Calculated properties

Rb2CsKAg4S4 in C2/m, monoclinic, +2% biaxial strain in the (100) plane, other dimensions held
functional: HSE06
frequency of the lowest Γ-point optical mode (negative values denote imaginary frequencies): 42.24 1/cm